Q: What does HSE06 give for the Nᵢ defect in c-boron nitride (charge 0, spin 1/2, about D2 symmetry, nucleus: B with 4 N at 1.53 to 1.57 Å, 3.58 Å from the atom with the most spin, mean of 4 alike) (remark: in a test radical the isotropic part was over 25% off the all-electron value)?
A: The a_iso(¹¹B) is 6.58 MHz and the axial part b of the boron-11 hyperfine tensor (where A∥ = a + 2b) is 1.13 MHz.